First-principles data

α-Fe, (001) surface, 7.0 Å film by optB88-vdW → DOS near EF (about ±0.2 eV) 1.281 states/eV per atom, spin polarization around the Fermi energy -23.35 %, maximum spin magnetic moment on a single atom 2.843 Bohr magnetons
CsRbO6Cl2 [R3m] by DFT-PBE → Debye temperature derived from elastic moduli 151.9 K
hübnerite (MnWO4), (001) surface, 10.0 Å film by DFT-PBEsol → avg. NN distance rNN 1.862 Å, separation of the film's two opposite outermost atomic planes 9.462 Å, shortest interatomic distance d_min 1.778 Å
Ni3AuIn2 [I4mm], (100) surface, 7.8 Å film by DFT (r2SCAN) → DOS near EF (about ±0.2 eV) 0.684 states/eV per atom
Sn3C2Ge [P3m1], N substituting for C (site 2 of 2), 25% N by DFT-PBEsol → DOS near EF (about ±0.4 eV) 0.253 states/eV per atom
NaAuF4 [I4/mcm], neutral V_Au center, 24-atom cell by DFT (LDA) → calculated HOMO-LUMO gap 0.000 eV
Fe3Pt6NiAg2 [C2/m] by WC → magnetization M 1.07 μB/atom
In3GaTe2Se2 [P3m1], Cl_Se center (next to 3 Ga), 1 in 8 by DFT (LDA) (remark: doubtful: the moment doesn't fit the electron count, so bands are partly filled on this k-mesh) → net μ_spin per cell 0.554 Bohr magnetons, maximum spin magnetic moment on a single atom 0.084 Bohr magnetons
Hf3TiN4 [Pm-3m], V substituting for Ti, 1 in 4 by DFT-PBEsol → substitution energy 1.65 eV
La2YScO6 [Pm] by DFT-PBE → average volume per atom 16.8 Å³ per atom
TaWN2 [Imm2], (100) surface, 8.7 Å film by PET-OMat-S (machine-learned potential) → surface formation energy 2.14 J/m2
Bi, (0001) film, about 8 Å thick, with Sb for the outermost Bi by PBE+SOC (remark: doubtful) → work function 4.42 eV